Computed values

hexagonal ordered Ba₀.₅Sr₀.₅NiO₃ in P6̄m2
functional: r²SCAN+rVV10
remark: doubtful: the cell and its end members may not have kept one structure
energy of mixing from BaNiO3 and SrNiO3 in the P63/mmc structure: 13.29 meV/atom